Calculated properties

CsCuTcBr₆ (P312) by r2SCAN+rVV10 -> density of states effective mass for electrons 8.6 m₀, effective density of states at the conduction band edge at room temperature 6.3e+20 per cm³, separation between the lowest conduction band and the next one of the same spin 0.04 eV, hole effective mass mp* 49 m₀, hole density-of-states effective mass 17 m₀, VB effective density of states at room temperature 1.7e+21 per cm³
AgCu₂F₆ (C2/m) by r2SCAN -> saturation magnetization 0.30 T, spin polarisation at the Fermi level -100 %
Rb2Ag2NpTe4 (C2/m) by r2SCAN+rVV10 -> electron effective mass 3.70 m₀
WNiRh₆ (C2/m) by r2SCAN -> site-resolved magnetic moment (W) -0.05 μB, site-resolved magnetic moment (Ni) 0.55 μB
Li₂CeAmMo₄O₁₆ (P4̄) by r2SCAN+U -> nearest-neighbour bond length d(Mo–O) 1.77 Å, nearest-neighbour bond length d(Li–O) 2.21 Å, nearest-neighbour bond length d(Am–O) 2.41 Å, nearest-neighbour bond length d(Ce–O) 2.46 Å
Na₂Cr₂TiTe₆ (C2/m) by HSE06 -> computed direct gap Eg^dir 0.47 eV
cubic NaWO₃ by r2SCAN+U -> avg. Im ε_inter for λ from 800 to 2500 nm 17
Cs3Cr2Cl9 (P63/mmc) by r2SCAN+U+rVV10 -> magnetic transition temperature from mean-field theory (MFT) 11 K, TCW -15 K